DFT results

a single Cu adatom at a B-type step on Cu(111) with 50% Mn in the edge row, at every other site was studied in transition-state theory on PBEsol (remark: the same calculation in r2SCAN+rVV10 missed its lab check on barriers; the added element's arrangement is assumed), where its periphery-diffusion hopping rate per path along the foot of the step at 25 °C equals 11000 s⁻¹, its periphery-diffusion hopping rate per path along the foot of the step at 100 °C equals 520000 s⁻¹, its periphery-diffusion hopping rate per path along the foot of the step at 250 °C equals 4.3e+07 s⁻¹ and its periphery-diffusion hopping rate per path along the foot of the step at 400 °C equals 4.9e+08 s⁻¹.